Simulation summary

Crystal  Symmetry  Case  Method  Result
TaZrSi(100)  P4/nmm  3.8 Å thin film  DFT (LDA)  density of states within about 0.2 eV of the Fermi energy 1.173 states/eV per atom
Mo₄W₂TaTi₂(100)  C2/m  6.4 Å thin film  hybrid DFT (HSE06)  density of states within about 0.2 eV of the Fermi energy 0.564 states/eV per atom
Ag₃PtMg₂O₆  -  (010) film, ~14 Å thick ({11-20} of the parent hexagonal lattice)  DFT (r2SCAN)  density of states within about 0.2 eV of the Fermi energy 0.533 states/eV per atom
Al₂Ag₂Sr(110)  P4/nmm  8.8 Å thin film  DFT (r2SCAN)  density of states within about 0.2 eV of the Fermi energy 0.501 states/eV per atom
Al₄Mo(100)  I4/m  6.5 Å thin film  HISS  density of states within about 0.2 eV of the Fermi energy 0.343 states/eV per atom
Hf3Ti3Ge2Si  P-62m  (10-10) surface, 12.1 Å film  optB86b-vdW  density of states within about 0.2 eV of the Fermi energy 0.918 states/eV per atom
AlPtTh(10-10)  P-62m  6.2 Å thin film  TASK  density of states within about 0.2 eV of the Fermi energy 0.849 states/eV per atom
Pd₄Pt₄Fe  I4/mmm  -  vdW-DF-cx  density of states within about 0.2 eV of the Fermi energy 1.083 states/eV per atom; spin polarisation in the vicinity of the Fermi level -9.26 %; highest spin moment of any atom 3.239 Bohr magnetons
SnAu₂(101)  I4/mmm  6.8 Å thin film  r2SCAN+SOC  density of states within about 0.2 eV of the Fermi energy 0.344 states/eV per atom
CrB-type YGe  -  -  optPBE-vdW  density of states within about 0.2 eV of the Fermi energy 0.512 states/eV per atom; average Fermi velocity 4.585 10⁵ m/s
YSc2Al6  P6/mmm  (10-10) surface, 20.1 Å film  DFT-PBEsol  density of states within about 0.2 eV of the Fermi energy 0.472 states/eV per atom
NiHfGe₂(100)  Pmn2₁  3.9 Å thin film  DFT (LDA)  density of states within about 0.2 eV of the Fermi energy 0.484 states/eV per atom